Formula & Symmetry & Method & Remark & Magnetic moment per atom [μB per atom] \\
\hline
Li$_{2}$ZnSnS$_{4}$ & C2/m, no. 12 & r2SCAN+rVV10 & - & 0.00 \\
CsSeS & P21/c & r2SCAN+rVV10 & - & 0.00 \\
GaAl3N4 & P63mc & rev-vdW-DF2 & - & 0.00 \\
SrV$_{4}$O$_{10}$ & P$\bar{1}$, no. 2 & r2SCAN+U & the magnetic order is undecided & 0.13 \\